Simulation summary

With r2SCAN, we obtain for S impurity on the As site at the Ag(110)/GaAs(110) interface (at a coverage of 2.2 × 10¹⁴ atoms cm⁻²) (remark: a lone dopant may differ; an idealized interface; this method failed its lab check on Si and Ge) a Δφ$_{Bn}$, doped minus clean interface of -0.02 eV.
With r2SCAN, we obtain for interfacial As occupying an Ge-or-Si site in the PtSi(110)/Si$_{0.5}$Ge$_{0.5}$(111) contact (at a coverage of 0.63 × 10¹⁴ atoms cm⁻²) (remark: a nearly equal site gives another shift; the Fermi level reaches a band edge; an idealized interface; this method failed its lab check) a Δφ$_{Bn}$, doped minus clean interface of 0.00 eV.